Simulation summary

1. Nb2Mo8CuPtAl4 (Cm): DFT-r2SCAN calculated density 8.917 g/cm^3, average nearest-neighbor distance 2.523 Å, lattice parameter a 9.783 Å, unit-cell edge length b 9.849 Å, c-axis length 7.053 Å, angle between the a and c axes of the conventional cell 133.7 deg